Computed values

* Ag4Zn3In (Immm, No. 71): r2SCAN resistivity times mean free path along worst axis 16.0 ×10⁻¹⁶ Ω m²
* CaPdIn3 (Pnma): r2SCAN resistivity times mean free path along worst axis 45.3 ×10⁻¹⁶ Ω m²
* SrZnSi2 (Cmcm, No. 63): r2SCAN resistivity times mean free path along worst axis 64.7 ×10⁻¹⁶ Ω m²
* Ni3Ga (P6_3/mmc, No. 194): r2SCAN resistivity times mean free path along worst axis 26.0 ×10⁻¹⁶ Ω m²
* BaCa2Au3 (Cmmm, No. 65): r2SCAN resistivity times mean free path along worst axis 14.6 ×10⁻¹⁶ Ω m²
* Ag4NiF7 (P-1, No. 2): r2SCAN+U resistivity times mean free path along worst axis 826 ×10⁻¹⁶ Ω m²
* ZrTaCo2 (Amm2): r2SCAN resistivity times mean free path along worst axis 16.7 ×10⁻¹⁶ Ω m², spin polarisation of current -1 %
* Ba2Fe2N3 (Cmce, No. 64): r2SCAN resistivity times mean free path along worst axis 145 ×10⁻¹⁶ Ω m²
* Tb3FeB7 (Cmcm, No. 63): r2SCAN resistivity times mean free path along worst axis 54.7 ×10⁻¹⁶ Ω m², spin polarisation of current -3 %
* YPdBi (P6_3mc, No. 186): r2SCAN resistivity times mean free path along worst axis 297 ×10⁻¹⁶ Ω m²
* Ca2RuGaN (P4/mmm, No. 123): r2SCAN resistivity times mean free path along worst axis 21.0 ×10⁻¹⁶ Ω m²
* Ti4CuGa (Cmmm, No. 65): r2SCAN resistivity times mean free path along worst axis 16.0 ×10⁻¹⁶ Ω m²
* LaNb6Sn6 (P6/mmm, No. 191): r2SCAN resistivity times mean free path along worst axis 108 ×10⁻¹⁶ Ω m²
* Mn5Si2 (P4_12_12, No. 92): r2SCAN resistivity times mean free path along worst axis 73.3 ×10⁻¹⁶ Ω m², spin polarisation of current 9 %
* KHg2 (Imma, No. 74): r2SCAN resistivity times mean free path along worst axis 22.0 ×10⁻¹⁶ Ω m²
* Ba2Au3Al4Si (P-4m2): r2SCAN resistivity times mean free path along worst axis 49.1 ×10⁻¹⁶ Ω m²
* Sr2Pd4Sn3Bi (P-4m2, No. 115): r2SCAN resistivity times mean free path along worst axis 45.6 ×10⁻¹⁶ Ω m²
* Ti3MoIr2 (Cmmm, No. 65): r2SCAN resistivity times mean free path along worst axis 29.8 ×10⁻¹⁶ Ω m²
* Na2B29 (Imm2, No. 44): r2SCAN resistivity times mean free path along worst axis 68.5 ×10⁻¹⁶ Ω m²
* TaRhB3 (Cmcm): r2SCAN resistivity times mean free path along worst axis 22.8 ×10⁻¹⁶ Ω m²
* Fe5Pt6Al (Cmmm, No. 65): r2SCAN resistivity times mean free path along worst axis 14.4 ×10⁻¹⁶ Ω m², spin polarisation of current 64 %
* BaSn2Sb2 (I4/mmm, No. 139): r2SCAN+rVV10 resistivity times mean free path along worst axis 107 ×10⁻¹⁶ Ω m²
* BaCa2LaAu (P4/mmm, No. 123): r2SCAN resistivity times mean free path along worst axis 30.1 ×10⁻¹⁶ Ω m²
* Ca6ZnIn5 (Cmmm): r2SCAN resistivity times mean free path along worst axis 23.5 ×10⁻¹⁶ Ω m²